Calculated properties

At the r²SCAN+U level, cubic Fr2TlCrF6 (Fm-3m) shows a site moments (Cr) of 2.42 μB.

According to r²SCAN, orthorhombic Y5MgIn6 (Immm) has a nearest neighbours (Y–In) of 3.16 Å and a nearest neighbours (Mg–In) of 3.27 Å.

According to r²SCAN, Mn2TiSi (P4/mmm) has a quadrupole coupling size (Ti) of 15.9 MHz, a highest NQR line (Ti) of 3.40 MHz, a field gradient Vzz (Si) of 1.74 ×10²¹ V/m² and a field gradient's asymmetry (Si) of 0.00.

At the r²SCAN+rVV10 level, SbN2Te2 (C2/m) shows a volume of 29.6 Å³/atom.

At the HSE level, Ca5MgBr12 (C2/m) shows a theoretical band gap of 5.65 eV.

According to r²SCAN, monoclinic TeSeO4 (Cc) has a r2SCAN gap without the coupling of 3.41 eV.

According to r²SCAN, La5Co2Te (I4/mcm) has a nearest neighbours (La–Co) of 2.77 Å and a nearest neighbours (La–Te) of 3.47 Å.

According to r²SCAN, orthorhombic Sr4PtAg3 (Pmm2) has a states at Fermi level with spin-orbit coupling of 0.50 per eV per atom.

At the r²SCAN level, orthorhombic Sm3InS6 (Pnnm) (remark: 4f levels left out) shows a gap slope with pressure of -27.1 meV/GPa, a theoretical gap slope with log volume of 2.26 eV, a theoretical least direct gap slope with log volume of 2.26 eV and a hydrostatic bulk modulus of 83.4 GPa.

According to r²SCAN+U+rVV10, trigonal NiSn2F6 (P-3) has a gap slope with pressure of -28.3 meV/GPa, a theoretical gap slope with log volume of 0.81 eV, a theoretical least direct gap slope with log volume of 0.81 eV, a log moment slope with log volume of 0.00 and a hydrostatic bulk modulus of 28.7 GPa.

Experimentally, BaMoO4 (scheelite, I41/a) has an optical gap of 4.5 eV (powder, ball-milled 5 h at 500 rpm, crystallite size 24 nm, UV-Vis absorption). According to HSE, orthorhombic barium molybdate (BaMoO4) (Pnma) has a theoretical band gap of 5.89 eV.

At the r²SCAN level, triclinic Ti5Mo (P-1) shows a colour CIELAB (L*) of 79, a colour CIELAB (a*) of 1, a colour CIELAB (b*) of 2 and a colour CIELAB (C*) of 2.

At the HSE level, orthorhombic Rb2Cd3(SO4)3(OH)2·2H2O (Cmc2_1) shows a theoretical band gap of 5.22 eV.

According to r²SCAN, Sc4MgC2S (P-6m2) has a plasma frequency of 3.11 eV, a rms Fermi velocity of 4.73 ×10⁵ m/s, a resistivity times mean free path of 26.3 ×10⁻¹⁶ Ω m², a lowest plasma frequency of 0.65 eV, a highest plasma frequency of 3.78 eV and a resistivity times mean free path along best axis of 17.9 ×10⁻¹⁶ Ω m².

At the r²SCAN level, tetragonal Rh5Ge7 (I4mm) (remark: metallic, and in good metals electrons carry most of the heat) shows a bulk over shear modulus of 2.57, a longitudinal sound speed of 5.25 km/s, a transverse sound speed of 2.66 km/s, a mean sound speed of 2.98 km/s, a Debye temperature of 351 K and a minimum lattice thermal conductivity of 0.92 W/(m K).

At the r²SCAN level, monoclinic Nb4Rh3Pt2 (C2/m) shows an elastic constant (C44) of 139 GPa, an elastic constant (C55) of 95.9 GPa, an elastic constant (C66) of 129 GPa, an elastic constant (C15) of 11.7 GPa, an elastic constant (C25) of 3.2 GPa and an elastic constant (C35) of -29.2 GPa.